Formula & Theory & Valence band discontinuity ΔE$_v$ (positive if higher in MgPdF$_6$) [eV] \\
\hline
MgPdF$_6$(01-12)/trigonal SiO$_2$(10-10) & r²SCAN+rVV10 with HSE06 band edges & -0.968 \\